DFT results

When tetragonal (P42/nmc) Hf0.5Zr0.5O2 with Al on 6.25% of the cation sites, Si on 3.12% of the cation sites and compensating vacancies on 1.56% of the O sites (stress-free, one quasi-random Zr15Hf14Al2SiO63 cell) is calculated with r2SCAN+rVV10 (remark: not checked against measurements; the tetragonal cell is distorted, and is tetragonal only on average), the B_VRH is 184 GPa and the Hill-averaged shear modulus is 54 GPa.
When polar o-Hf0.5Zr0.5O2 co-doped on the cation sublattice with Lu (6.25%) and Ta (6.25%) (fully relaxed Hf14Zr14Lu2Ta2O64 supercell, one special quasi-random structure) is calculated with r2SCAN (remark: not checked against measurements), the B_VRH is 209 GPa and the Hill-averaged shear modulus is 110 GPa.
We ran HSE06 on Hf0.5Zr0.5O2:Si (polar orthorhombic, Pca2_1) with Si on 6.25% of cation sites and 3.12% of O sites vacant, the vacancies uncompensated (fully relaxed Hf15Zr15Si2O62 supercell, one special quasi-random structure) (remark: not checked against measurements; the polar phase is strongly distorted; uncertain, as one strain is very soft) and found that its B_VRH is 145 GPa and its Hill-averaged shear modulus is 57 GPa.
We ran PBEsol on ferroelectric Pca21-phase HfO2 with uncompensated V_O (3.12% of O sites) (Hf32O62 supercell, zero stress) (remark: not checked against measurements) and found that its B_VRH is 212 GPa and its Hill-averaged shear modulus is 111 GPa.
When t-ZrO2 (space group P42/nmc) co-doped with 12.5% Gd and 6.25% Si on cation sites plus 3.12% compensating V_O per O site (fully relaxed Zr26Gd4Si2O62 supercell, one special quasi-random structure) is calculated with r2SCAN+rVV10 (remark: not checked against measurements; the tetragonal cell is distorted, and is tetragonal only on average), the B_VRH is 203 GPa and the Hill-averaged shear modulus is 55 GPa.
When t-Hf0.5Zr0.5O2 (space group P42/nmc) co-doped with 6.25% La and 3.12% Ti on cation sites plus 1.56% compensating V_O per O site (fully relaxed Zr15Hf14La2TiO63 supercell, one special quasi-random structure) is calculated with r2SCAN+rVV10 (remark: not checked against measurements; the tetragonal cell is distorted, and is tetragonal only on average), the B_VRH is 177 GPa and the Hill-averaged shear modulus is 63 GPa.
When ZrO2:Sn (polar orthorhombic, Pca2_1) with Sn on 3.12% of cation sites and 3.12% of O sites vacant, the vacancies uncompensated (fully relaxed Zr31SnO62 supercell, one special quasi-random structure) is calculated with r2SCAN (remark: not checked against measurements), the B_VRH is 186 GPa and the Hill-averaged shear modulus is 96 GPa.
We ran r2SCAN on polar o-ZrO2 co-doped with cation-site Gd (3.12%) and anion-site F (1.56%) (fully relaxed Zr31GdO63F supercell, one special quasi-random structure) (remark: not checked against measurements) and found that its B_VRH is 202 GPa and its Hill-averaged shear modulus is 104 GPa.
When HfO2:Yb (Pca2₁, 18.8% cation-site substitution, 4.69% of O sites vacant for charge balance) (fully relaxed Hf26Yb6O61 supercell, one special quasi-random structure) is calculated with HSE06 (remark: not checked against measurements; the polar phase is strongly distorted; a more distorted form of the stress-free polar phase is lower), the B_VRH is 202 GPa and the Hill-averaged shear modulus is 88 GPa.
When polar orthorhombic (Pca21) ZrO2 with La on 6.25% of the cation sites, Y on 6.25% of the cation sites and compensating vacancies on 3.12% of the O sites (stress-free, one quasi-random Zr28La2Y2O62 cell) is calculated with PBEsol (remark: not checked against measurements; the polar phase is strongly distorted), the B_VRH is 190 GPa and the Hill-averaged shear modulus is 68 GPa.
When Hf0.5Zr0.5O2:Cr (Pca2₁, 6.25% cation-site substitution, 1.56% of O sites vacant for charge balance) (fully relaxed Hf15Zr15Cr2O63 supercell, one special quasi-random structure) is calculated with r2SCAN (remark: not checked against measurements), the B_VRH is 199 GPa and the Hill-averaged shear modulus is 102 GPa.
When Hf0.5Zr0.5O2 in the polar orthorhombic Pca2_1 structure with Al replacing 6.25% of the cations and O vacancies on 1.56% (compensating) and 1.56% (uncompensated) of the O sites (fully relaxed Hf15Zr15Al2O62 supercell, one special quasi-random structure) is calculated with HSE06 (remark: not checked against measurements), the B_VRH is 195 GPa and the Hill-averaged shear modulus is 92 GPa.
We ran r2SCAN+rVV10 on HfO2:Cr (Pca2₁, 6.25% cation-site substitution, 1.56% of O sites vacant for charge balance) (fully relaxed Hf30Cr2O63 supercell, one special quasi-random structure) (remark: not checked against measurements) and found that its B_VRH is 216 GPa and its Hill-averaged shear modulus is 111 GPa.
When P21/c HfO2 with 6.25% of the cations replaced by In and 6.25% by Nb (fully relaxed Hf28In2Nb2O64 supercell, one special quasi-random structure) is calculated with r2SCAN+rVV10 (remark: not checked against measurements), the B_VRH is 184 GPa and the Hill-averaged shear modulus is 99 GPa.
When Ti-doped monoclinic Hf0.5Zr0.5O2 (P21/c) with 12.5% of cation sites substituted (fully relaxed Hf14Zr14Ti4O64 supercell, one special quasi-random structure) is calculated with r2SCAN+rVV10 (remark: not checked against measurements), the B_VRH is 176 GPa and the Hill-averaged shear modulus is 95 GPa.
We ran LDA on polar orthorhombic (Pca21) HfO2 with Gd on 12.5% of the cation sites and Ta on 12.5% of the cation sites (stress-free, one quasi-random Hf24Gd4Ta4O64 cell) (remark: not checked against measurements) and found that its B_VRH is 222 GPa and its Hill-averaged shear modulus is 110 GPa.